Computed values

Formula & Symmetry & System & Method & Remark & Formation energy at the VBM for charge state 0 [eV] \\
\hline
Al₇GaN₈ & No. 8 & calcium at the gallium position, ordered alloy, at the chemical-potential limit that minimizes the defect formation energy, μ_Ca = -1.25 eV and μ_Ga = -0.27 eV referenced to the elements & r2SCAN with HSE06 band edges + a polaron self-interaction correction & not converged with the cell's size; not checked against measurements & 3.56 \\